Calculated properties

At the r2SCAN meta-GGA level, a Zn atom (neighbours O at 1.96, 2.00 and 2.06 Å; H at 1.59 Å; nearest metal In at 3.05 Å; 1.59 Å from the defect) at an O vacancy holding two H (charge 0; as two H on metals; the missing O was bonded to 2 In and 2 Zn; nearest metals Zn at 1.8 Å, Zn at 2.0 Å, In at 2.2 Å, Ga at 3.4 Å and Ga at 3.5 Å) in a-InGaZnO<sub>4</sub> model prepared by cooling at 270 K/ps (remark: such values missed their lab check; a learned potential made the glass; includes a lasting rearrangement of the glass) shows a ⁶⁷Zn NQCC (C_Q) of -23.1 MHz and an EFG asymmetry parameter η of 0.83.